Calculated properties

[ωB97M-V//r²SCAN+rVV10] hydroxylated monoclinic ZrO2(-111), with 4.5 bridging OH per nm², carrying the product of O-H* + Ru(cymene)(chd) → O-Ru(cymene)(chd·H)*, reaction Ru(cymene)(chd·H)* + H2 → Ru(chd·H)(H2)* + cymene (with the co-reactant's H-H bond parted), in-plane cell area 1.33 nm² (remark: not checked against measurements; a higher saddle may lie on the way; a lower path may exist; the saddle covers only part of the step): activation barrier from the adsorbed state = 0.92 eV, energy of the transition state with respect to the separated reactants = 0.77 eV
[RPBE//r²SCAN+rVV10] model Ru native oxide: disordered RuO2 overlayer on Ru(0001), 3.8 OH per nm², reaction C2H3O2* → CH3* + CO2 at a full inhibitor layer of acetic acid (bound by AcOH + OH* → C2H3O2* + H2O; 3.8 per nm²), in-plane cell area 1.57 nm² (remark: r2SCAN+rVV10 missed its lab check on layers' densities and losses; a higher saddle may lie on the way; a structure isn't fully relaxed; its electronic state is in doubt; one patch of a glass that a learned potential made): kinetic barrier = 1.31 eV
[r²SCAN+rVV10] amorphous WO3 with 4.1 OH per nm² (a model of tungsten's native oxide), carrying the product of O-H* + Mo(NtBu)2(NMe2)2 → O-Mo(NtBu)2(NMe2)* + HNMe2, reaction Mo(NtBu)2(NMe2)* + H2 → MoH(NtBu)2* + HNMe2, in-plane cell area 1.46 nm² (remark: not checked against measurements; one patch of a glass that a learned potential made; the precursor's own reaction is doubtful): activation barrier from the adsorbed state = 1.37 eV, energy of the transition state with respect to the separated reactants = 1.26 eV, ΔE_rxn (separated reactants → adsorbed products) = -0.19 eV, energy of the separated products relative to the separated reactants = 0.59 eV, gaseous product desorption energy = 0.78 eV
[optB88-vdW//r²SCAN+rVV10] amorphous MoO3 with 4.1 OH per nm² (a model of molybdenum's native oxide), reaction C2H5O* + H2O → EtOH + OH* at a full inhibitor layer of ethanol (bound by EtOH + OH* → C2H5O* + H2O; 3.4 per nm²), 1.46 nm² cell (remark: r2SCAN+rVV10 missed its lab check on layers' densities and losses; one patch of a glass that a learned potential made): activation barrier from the adsorbed state = 0.71 eV, energy of the transition state with respect to the separated reactants = 0.28 eV, energy of the separated products relative to the separated reactants = 0.22 eV
[optB88-vdW//r²SCAN+rVV10] bare Co(0001), reaction RuCp2 → C10H9Ru* + H* (by C-H scission; RuCp2 = bis(cyclopentadienyl)ruthenium), 0.84 nm² cell (remark: r2SCAN+rVV10 missed its lab check on barriers; a higher saddle may lie on the way; crowded by its periodic images; the adsorbed molecule has a nearly broken bond): activation barrier from the adsorbed state = 0.81 eV
[optB88-vdW//r²SCAN+rVV10] Ge(100)-p(2×2) (bare surface, buckled dimers), reaction Ge2H6 → GeH3* + GeH3*, in-plane cell area 1.28 nm² (remark: r2SCAN+rVV10 missed its lab check on barriers; a lower path may exist; an approximate top, which may be no true saddle): activation barrier from the adsorbed state = 0.59 eV, energy of the transition state with respect to the separated reactants = -0.01 eV
[rev-vdW-DF2//r²SCAN+rVV10] a-Si2N2O with mixed termination (1.7 NH2 + 3.4 OH + 3.4 NH per nm²), reaction O-H* + Hf(MeCp)2Me(OMe) → O-Hf(MeCp)2(OMe)* + CH4 (Hf(MeCp)2Me(OMe) = methoxo(methyl)bis(methylcyclopentadienyl)hafnium), in-plane cell area 1.18 nm² (remark: r2SCAN+rVV10 missed its lab check on barriers; its edge-sharing tetrahedra may be unusually reactive; one patch of a glass that a learned potential made; the slab has a lower form): activation barrier from the adsorbed state = 0.97 eV, energy of the transition state with respect to the separated reactants = -0.07 eV
[optB88-vdW//r²SCAN+rVV10] bare NiSi(010), in the setting Pnma, whose b is the shortest axis, reaction [C6H5N]H* + Ru(EtCp)2 → [C6H5N]Ru(EtCp)* + EtCpH (Ru(EtCp)2 = bis(ethylcyclopentadienyl)ruthenium) at a full inhibitor layer of aniline (bound by aniline → C6H6N* + H*; 2.7 per nm²), less one molecule per cell,, 1.13 nm² cell (remark: not checked against measurements; crowded by its periodic images; from a constrained structure, not a true saddle; the slab has a lower form): activation barrier from the adsorbed state = 4.08 eV
[optB88-vdW//r²SCAN+rVV10] bare (0001) face of ruthenium, reaction RuCp2 → C10H9Ru* + H* (by C-H scission; RuCp2 = bis(cyclopentadienyl)ruthenium) at a full inhibitor layer of ethanol (bound by EtOH → C2H5O* + ½ H2; 5.7 per nm²), in-plane cell area 1.57 nm² (remark: not checked against measurements; an unconfirmed saddle; the inhibitors move aside, over an unknown barrier): activation barrier from the adsorbed state = 1.50 eV
[HSE06-D3(BJ)//r²SCAN+rVV10] amorphous Ta2O5 with 4.7 OH/nm², reaction O-H* + Ru(cymene)(chd) → O-Ru(cymene)(chd·H)* (Ru(cymene)(chd) = (1,3-cyclohexadiene)(p-cymene)ruthenium), in-plane cell area 1.27 nm² (remark: r2SCAN+rVV10 missed its lab check on barriers; a lower path may exist; one patch of a glass that a learned potential made; the slab has a lower form): activation barrier from the adsorbed state = 1.04 eV, energy of the transition state with respect to the separated reactants = -0.68 eV
[HSE06-D3(BJ)//r²SCAN+rVV10] amorphous HfO2 with 6.7 OH/nm², reaction SiMe3(NHSiMe3) → SiMe3* + NHSiMe3* (with one of the surface's OH pulled off it and onto the Si, so that the unit has no bond to the surface; SiMe3(NHSiMe3) = hexamethyldisilazane), in-plane cell area 1.19 nm² (remark: r2SCAN+rVV10 missed its lab check on barriers; one patch of a glass that a learned potential made): activation barrier from the adsorbed state = 1.23 eV, energy of the transition state with respect to the separated reactants = -0.10 eV
[optB88-vdW//r²SCAN+rVV10] Mo(110), with half a layer of O in threefold hollows (2×1), reaction Ru(tmm)(CO)3 → RuC6H6O2* + CO* (Ru(tmm)(CO)3 = tricarbonyl(trimethylenemethane)ruthenium), 1.12 nm² cell (remark: r2SCAN+rVV10 missed its lab check on barriers; a lower, reacted state exists): activation barrier from the adsorbed state = 0.30 eV
[optB88-vdW//r²SCAN+rVV10] bare Cu(111), reaction Al(iBu)3 → Al(iBu)2* + iBu* (Al(iBu)3 = triisobutylaluminium), 1.48 nm² cell (remark: r2SCAN+rVV10 missed its lab check on barriers): activation barrier from the adsorbed state = 0.24 eV, energy of the transition state with respect to the separated reactants = -1.32 eV
[rev-vdW-DF2//r²SCAN+rVV10] Si(100)-(2×1), with one NH2 and one H on each dimer, and every NH2 on the same side of the row, reaction Si-H* + MoOCl4 → Si-Cl* + MoHOCl3, 1.18 nm² cell (remark: r2SCAN+rVV10 missed its lab check on barriers; an electron probably moves on adsorption): activation barrier from the adsorbed state = 0.85 eV
[HSE06-D3(BJ)//r²SCAN+rVV10] amorphous SiO2 with 4.1 OH/nm², reaction O-H* + Cu(dmap)2 → O-Cu(dmap)* + Hdmap (Cu(dmap)2 = bis(1-dimethylamino-2-propoxo)copper) at a full inhibitor layer of (dimethylamino)trimethylsilane (bound by SiMe3(NMe2) + H* → SiC3H9* + C2H7N; 2.8 per nm²), in-plane cell area 1.45 nm² (remark: not checked against measurements; crowded by its periodic images; one patch of a glass that a learned potential made; the slab has a lower form): activation barrier from the adsorbed state = 1.96 eV
[optB88-vdW//r²SCAN+rVV10] bare (110) face of tungsten, reaction Mo(NMe2)4 → C8H23MoN4* + H* (by C-H scission; Mo(NMe2)4 = tetrakis(dimethylamido)molybdenum) at a full inhibitor layer of aniline (bound by aniline → C6H6N* + ½ H2; 2.7 per nm²), less one molecule per cell,, in-plane cell area 1.48 nm² (remark: not checked against measurements; an unconfirmed saddle; its electronic state is in doubt): activation barrier from the adsorbed state = 0.72 eV